monoclinic Cu$_{3}$Ni$_{2}$ (space group C2/m, monoclinic) was studied in PW91, where its electronic density of states near the Fermi level (within about 0.2 eV) equals 0.784 states/eV per atom and its max. atomic spin moment m$_{s}$ equals 0.000 μ_B.
Within MACE-MPA-0+D3(BJ) (machine-learned potential), a neutral H interstitial in LiBeAs (space group P4/nmm) (48-atom cell, from the pure elements) is found to have a formation energy of 1.2 eV.
fcc Ti was studied in DFT-PBE, where its compression modulus equals 107 GPa. In the lab, Ti (phase not stated) shows a bulk modulus of 109 GPa (120 K).
Within DFT-PBE, the (110) surface of B2 CoAl (space group Pm-3m) (8.1 Å film) is found to have a ⟨d$_{NN}$⟩ of 2.443 Å, a separation of the film's two opposite outermost atomic planes of 6.250 Å and a minimum interatomic distance of 2.413 Å.